Simulation summary

Crystal & Symmetry & System & Functional & Result \\
\hline
beta-YDS & - & start: r²SCAN & GW (G₀W₀@r²SCAN) & calculated band gap 7.64 eV \\
gold rhenium chloride (Au2ReCl6) & C2/m & - & r²SCAN+rVV10 & calculated minimum direct band gap 1.45 eV \\